Simulation summary

Ba3Ag2Zn4 in C2/m, monoclinic; DFT (r2SCAN); real part ε1 of the complex permittivity for 633 nm light: -11; imaginary relative permittivity (2nk) at 633 nm: 9.4
Y4GeN3 in P6_3/mmc, hexagonal; DFT (r2SCAN); real part ε1 of the complex permittivity for 633 nm light: -1.8; imaginary relative permittivity (2nk) at 633 nm: 6.7
Sr4Mg3Al5 in P6_3/mmc, hexagonal; DFT (r2SCAN); real part ε1 of the complex permittivity for 633 nm light: -9.5; imaginary relative permittivity (2nk) at 633 nm: 20
β-DyAl3 in R-3m; DFT (r2SCAN); real part ε1 of the complex permittivity for 633 nm light: 0.30; imaginary relative permittivity (2nk) at 633 nm: 32
TiNiAuAl in F-43m, cubic; DFT (r2SCAN); real part ε1 of the complex permittivity for 633 nm light: 6.9; imaginary relative permittivity (2nk) at 633 nm: 14
2H-NbS2 in P63/mmc; r2SCAN+rVV10; real part ε1 of the complex permittivity for 633 nm light: -0.56; imaginary relative permittivity (2nk) at 633 nm: 5.0
HfCo5B2 in Immm, orthorhombic; DFT (r2SCAN); real part ε1 of the complex permittivity for 633 nm light: -0.39; imaginary relative permittivity (2nk) at 633 nm: 24
Sr3Ge2Si2 in Immm, orthorhombic; DFT (r2SCAN); real part ε1 of the complex permittivity for 633 nm light: 5.2; imaginary relative permittivity (2nk) at 633 nm: 5.5
Pd6CuAl in P4/mmm; DFT (r2SCAN); real part ε1 of the complex permittivity for 633 nm light: -11; imaginary relative permittivity (2nk) at 633 nm: 19
InHf4N3 in P6_3/mmc, hexagonal; DFT (r2SCAN); real part ε1 of the complex permittivity for 633 nm light: -4.4; imaginary relative permittivity (2nk) at 633 nm: 24
Ba2InIrO6 in Fm-3m, cubic; DFT (r2SCAN); real part ε1 of the complex permittivity for 633 nm light: 7.8; imaginary relative permittivity (2nk) at 633 nm: 1.7
Sr3Cu2Sb4 in C2/m, monoclinic; r2SCAN+rVV10; real part ε1 of the complex permittivity for 633 nm light: 2.6; imaginary relative permittivity (2nk) at 633 nm: 14